Computed values

C$_{3}$CoN$_{3}$Sr$_{3}$ (21-30) (space group P6$_{3}$/m), spin-unpolarized by r2SCAN → specific surface energy 0.7 J/m2
AgInSSe (110) (space group I2$_{1}$2$_{1}$2$_{1}$) by r2SCAN → specific surface energy 0.4 J/m2